Computed values

Within the study of doping limits (r²SCAN+rVV10, against HSE06's band edges), Zn3TeS2 in No. 9 is found to have an E_C − E_F at the n-type doping limit of 0.259 eV and a VBM-referenced Fermi energy at the hole-doping limit of -0.34 eV.

NaCu3Sb2 in P-3m1 was studied in DFT (r2SCAN), where its elastic shear modulus equals 19 GPa and its E-modulus equals 51 GPa.

Ti3GeO8 in No. 10 was studied in DFT (r2SCAN), where its elastic shear modulus equals 126 GPa and its E-modulus equals 321 GPa.

the (3 0 -1) ZnCu2SiSe2S2 surface in No. 5 was studied in DFT (r2SCAN), where its γ_surf equals 0.51 J/m2.